{"compound": "tetradymite-type Sb2SeTe2", "space_group": "R-3m", "system": "point defect As_Sb, 3.85% As", "method": "GW (G₀W₀@r2SCAN)", "theoretical E_gap (HOMO-LUMO) [eV]": 0.179}